Simulation summary

formula, symmetry, system, theory, remark, result
"SiH3SiH2(ads) → SiH3(ads) + SiH2(ads) on Mo3Si(110) (Si termination, O precoverage 5.9 nm⁻²)", -, 1.35 nm² cell, rev-vdW-DF2, "this method missed its lab check on clean surfaces' barriers; the layer rearranges into a higher form than its reference, and a lower one may exist; an adsorbate has partly split", "E_TS − E_IS, with the adsorbed reactant as initial state 0.39 eV"
Al2Sc, Fd-3m, interstitial N next to a vacancy of Al, GGA-PBEsol, not checked against measurements, "ΔE_f relative to the most stable N site (Al-rich limit set by E_f = 0 for a native defect) 1.65 eV; ΔE_f relative to the most stable N site (Sc-rich limit set by E_f = 0 for a native defect) 0.69 eV; formation energy relative to the most stable N site, at the midpoint of the chemical potential range 1.17 eV"
Si-I, -, "In-Zn pair (In_Si–Zn_Si), in its lowest form at each charge", HSE06 hybrid DFT, -, "change in charged-state formation energy at E_F = VBM, q = -1, hydrostatic ΔV/V = -1.5% 128 meV; change in charged-state formation energy at E_F = VBM, q = -1, hydrostatic ΔV/V = +1.5% -131 meV; formation energy relative to the unstrained crystal at -2% biaxial strain in the (001) plane, most stable orientation, defect charge -1, Fermi energy at the valence band edge 44 meV; formation energy relative to the unstrained crystal at +2% biaxial strain in the (001) plane, most stable orientation, defect charge -1, Fermi energy at the valence band edge -435 meV; change in defect formation energy at -1% strain under uniaxial stress along [110] for charge state -1, most favorable orientation, Fermi level at the VBM -93 meV; change in defect formation energy at +1% strain under uniaxial stress along [110] for charge state -1, most favorable orientation, Fermi level at the VBM -144 meV"
surface reaction HCOOH(ads) → CHOH(ads) + O(ads) on Ru(10-15) precovered with 1.8 ethylcyclopentadienyl groups per nm², -, 1.69 nm² cell, rev-vdW-DF2, -, "TS O···C distance (bond cleavage) 1.93 Å; absolute value of the transition-state imaginary frequency, frozen slab 269 1/cm; net charge on the adsorbate at the saddle point (Bader partitioning) -0.75 e; ZPE correction to the forward barrier -0.06 eV"